Computed values

Compound, Space group, Case, Method, Result
MgGeO2, Pm, -, PBEsol, V/N 13.9 Å^3/atom
L10 FeNi (101) surface, -, 12.3 Å film, PBE, average nearest-neighbor distance ⟨dNN⟩ 2.485 Å; film thickness t from the outermost nuclear positions 10.23 Å; minimum distance between any two atoms 2.475 Å